Simulation summary

Task: estimate the r2SCAN+rVV10 shifted to the HSE06 gap result for PrSBr [#14] (remark: 4f levels left out).
Answer: onset of direct absorption at 1 per μm 3.57 eV, calculated onset above band gap 0.07 eV, onset of direct absorption at 10 per μm 4.18 eV, direct absorption at 589 nm 0.00 per μm and efficiency of an ideal solar cell 0.5 μm thick by direct absorption 1.0 %

Q: What does r2SCAN+rVV10 give for Ag(C2H6N2S)(CN) [P-1]?
A: The elastic constant (C45) is -0.8 GPa, the elastic constant (C46) is -1.4 GPa and the elastic constant (C56) is 1.7 GPa.

Q: What does r2SCAN+rVV10 shifted to the HSE06 gap give for C10H13NO5 [#2]?
A: The refractive index at 589 nm (at 8° from b) is 1.58, the refractive index at 589 nm (at 31° from c) is 1.73 and the refractive index at 589 nm (at 25° from a) is 1.80.

Task: estimate the r2SCAN+U result for KCdCrF6 [#163].
Answer: other spins edge below the valence band top 1.87 eV and other spins edge above the conduction band bottom 0.01 eV